{"compound": "Hf1 N5 Y4", "space_group": "I4/m, tetragonal", "method": "r2SCAN meta-GGA", "weight gain in the first step of copper uptake [%]": 7.0}
{"compound": "Cl1 N3 Ta2", "space_group": "C2/m, monoclinic", "method": "r2SCAN meta-GGA", "weight gain in the first step of copper uptake [%]": 14.5}